gaseous SbCl2(OtBu) (name: (tert-butoxo)dichloroantimony) was studied in ωB97M-V//ωB97X-D3(BJ), where its O 2p share of the orbital emptied by vertical ionization equals 42 %, its C 2p share of the orbital emptied by vertical ionization equals 19 %, its Cl 3p share of the orbital emptied by vertical ionization equals 17 %, its Sb 5p share of the orbital emptied by vertical ionization equals 9 %, its Sb 5s share of the orbital emptied by vertical ionization equals 6 % and its root-mean-square radius of the orbital emptied by vertical ionization equals 2.2 Å.